{"formula": "the gas-phase protolysis BH2Br + H2 → BH3 + HBr", "xc": "transition-state theory with Eckart tunneling on PBE0-D3(BJ)//ωB97X-D3(BJ)", "remark": "the same calculation in ωB97M-V missed its lab check on rates", "log10 of the rate constant in cm³ molecule⁻¹ s⁻¹ (100 °C, high-pressure limit)": -22.5, "log10 of the rate constant in cm³ molecule⁻¹ s⁻¹ (200 °C, high-pressure limit)": -20.2, "log10 of the rate constant in cm³ molecule⁻¹ s⁻¹ (300 °C, high-pressure limit)": -18.7, "log10 of the rate constant in cm³ molecule⁻¹ s⁻¹ (400 °C, high-pressure limit)": -17.7}
{"formula": "amorphous In-Ga-Zn oxide (In:Ga:Zn = 2:1:2)", "case": "Zn atom (neighbours O at 1.95, 1.97, 2.03 and 2.07 Å; nearest metal Zn at 2.88 Å; 2.66 Å from the defect) at interstitial H (charge +1; as a hydroxyl; nearest metals In at 2.6 Å, Zn at 2.7 Å, In at 2.7 Å, Ga at 2.7 Å and In at 3.0 Å)", "xc": "r2SCAN ΔSCF", "remark": "not checked against measurements; a learned potential made the glass; without the cell's charged background, about 0.2 eV higher per unit of positive charge", "core-level Zn 2p binding-energy shift (relative to its element's mean in the defect-free film) [eV]": 0.63}
{"formula": "monoclinic ZrO2", "sg": "P21/c", "case": "N on O's site next to Y on Zr's site, charge +3, spin 1/2, on the O site with 3 Zr at a mean 2.09 Å, about C1 symmetry, nucleus: O with 4 Zr at 2.13 to 2.27 Å, 2.56 Å from the atom with the most spin", "xc": "DFT-HSE06", "principal ¹⁷O hyperfine value (smallest in size) [MHz]": -6.00, "principal ¹⁷O hyperfine value (middle in size) [MHz]": -6.06, "principal ¹⁷O hyperfine value (largest in size) [MHz]": -15.7, "core-polarization part of the isotropic ¹⁷O hyperfine coupling [MHz]": 2.28}
{"formula": "non-inverted GaS bilayer with AbbA AbbA stacking (sites lettered from the bottom, anions in capitals)", "case": "2 GPa pressure applied perpendicular to the layers, first letter is the lowest site, anion sites in capitals", "xc": "r2SCAN+rVV10", "remark": "not checked against measurements", "energy (enthalpy) relative to AbbA BccB stacking [meV per unit cell]": 145.38, "interlayer spacing between the facing atomic planes [Å]": 3.498}
{"formula": "Mo(110)/bcc-Ta(110) (coincidence interface, interfacial solute: Zn)", "case": "1 solute per 0.63 nm², 9:8 surface unit cell match, twist angle 19.5°, Ta strain 1.1% and 1.1%", "xc": "RPBE", "remark": "the same calculation in r2SCAN missed its lab check; an idealized interface, with no sites tried inside the Ta; an atom of the conductor has entered the other material", "Rice-Wang change in the work of separation per solute atom (negative if embrittling) (solute on the Mo fracture surface) [eV]": -1.52}
{"formula": "magnesia", "case": "Fe dopant on a Mg site, charge +2, spin 2, about D4h symmetry, nucleus: Mg with 6 O at 2.06 to 2.14 Å, 3.01 Å from the atom with the most spin, mean of 4 alike", "xc": "DFT-HSE06", "remark": "the isotropic part lacks core polarization", "isotropic ²⁵Mg hyperfine coupling a [MHz]": -0.36, "axial ²⁵Mg hyperfine coupling b (A∥ = a + 2b) [MHz]": -0.19}
{"formula": "oxygen-vacancy–sulfur complex near the interface of Al2O3-capped GaN(0001)", "case": "amorphous Al2O3 on GaN(0001) (Ga face), interface no. 1, 0.8 Å from the interface into the Al2O3", "xc": "DFT-HSE06", "remark": "one site in one model; a lower structure may be missing; includes a wider rearrangement of the stack; not checked against measurements", "binding energy (positive if bound) relative to a free S atom (charge +2 before and after) [eV]": 1.82, "binding energy (positive if bound) relative to a free S atom (Fermi level at the VBM of GaN) [eV]": 1.82}
{"formula": "luzonite Ga3AlAs4", "case": "interstitial Na atom, chemically ordered alloy, growth conditions giving the lowest formation energy, Δμ(Na) = -0.63 eV with respect to elemental Na", "xc": "r2SCAN with HSE06 band edges", "remark": "a lower state may be missing; not checked against measurements", "formation energy with Fermi level at valence band top (charge +1) [eV]": 0.49, "formation energy with Fermi level in mid gap [eV]": 1.33}